First-principles data

Calculations on Si_3≡Si• + H near the HfSiO4/Si(001) interface (0.6 Å inside the Si from interface 2, where its bottom (001) surface meets HfSiO4) with DFT (r2SCAN) (remark: one site in one model; a lower structure may be missing; the same calculation in HSE06 missed its lab check) yield an E_bind (E_F at Si VBM, relative to interstitial H at 7.9 Å depth in Si, positive = bound) of 2.20 eV, a hydrogen binding energy relative to its interstitial position 7.9 Å into the silicon (Fermi energy at the centre of the Si band gap, positive if favourable) of 2.58 eV and a binding energy with respect to the hydrogen interstitial 7.9 Å deep in the silicon (positive when bound) for a Fermi level at the silicon conduction band edge of 2.39 eV.